## HgCd₃STe₃ in P3m1, -1% uniaxial strain along [11-20]
PET-MAD-S 1.6 (machine-learned potential) results
remark: without LO-TO splitting
top optical phonon: 262 cm⁻¹

## Zn5In2S8 in I-4m2
PBEsol+D3 results
hole mass (harmonic mean over directions): 0.512 m_e